Calculated properties

Formula & Symmetry & System & Method & Remark & Result \\
\hline
monoclinic O2Zr & - & Mn-on-Zr substitution, charge -1, spin 2, about C1 symmetry, nucleus: Zr with 7 O at 2.06 to 2.31 Å, 3.3 Å from the atom with the most spin & PBEsol on HSE06 geometries & not checked against measurements & e²qQ/h (⁹¹Zr) -27.4 MHz \\
ordered Hf0.5Zr0.5O2 & #7 & W-on-Hf substitution neighboring a La-on-Zr substitution, polar orthorhombic phase, Hf and Zr in alternate (001) planes, charge 0, spin 1/2, about C1 symmetry, nucleus: Zr with 7 O at 2.03 to 2.26 Å, 3.46 Å from the atom with the most spin & DD-PBE0 on HSE06 geometries & not checked against measurements & e²qQ/h (⁹¹Zr) 24.4 MHz \\
2H-AlN & - & Zr-on-Al substitution neighboring a Hf-on-Al substitution, charge 0, spin 1, about Cs symmetry, nucleus: Zr with 5 N at 2.09 to 2.79 Å, part of the defect and with the most spin & DFT-HSE06 & not checked against measurements; the ground state is unsure & e²qQ/h (⁹¹Zr) -24.5 MHz; electric field gradient asymmetry parameter 0.72 \\